DFT results

NbZr₃HfN₅(010) in Imm2, no. 44 (9.0-Å-thick slab) was studied in DFT-r2SCAN, where its electronic density of states near the Fermi level (within about 0.2 eV) equals 0.306 states/eV per atom.

A neutral Rh vacancy in RhCo6Pt in P4/mmm (32-atom cell, from the pure elements) was studied in DFT-r2SCAN, where its formation enthalpy equals 2.13 eV.

Within optB88-vdW, RhRu₄Ti₅ in P4/mmm, no. 123 is found to have an electronic density of states near the Fermi level (within about 0.2 eV) of 0.429 states/eV per atom.

Within WC, PdCo₃(101̄0) in P6₃/mmc, no. 194 (8.9-Å-thick slab) is found to have an electronic density of states near the Fermi level (within about 0.2 eV) of 0.839 states/eV per atom, a spin polarization near the Fermi level of -66.10 % and a maximum local spin moment of 1.993 μB.

Within DFT-r2SCAN, the neutral V_As defect (site 2 of 5) in Ga₂In₆P₃As₅ in P1, no. 1 (supercell of 32 atoms) is found to have an average outward movement of the atoms coordinating the defect site of -0.283 angstrom and a largest host-atom relaxation distance of 0.760 angstrom.

Within MACE-MPA-0+D3(BJ) (machine-learned potential), the neutral Oᵢ defect in hafnium germanate in P2₁2₁2, no. 18 (24-atom supercell, elemental reference states) is found to have a formation enthalpy of 2.24 eV.

A neutral Zn-on-Ti antisite (site 2 of 5) in Ti12ZnGa3 in P4/mmm (32-atom cell) was studied in HSE12s, where its electronic density of states near the Fermi level (within about 0.4 eV) equals 0.752 states/eV per atom.

Within HSEsol, MgSrO₂ in P3₁21, no. 152 is found to have a CBM effective mass of 0.40 m_0.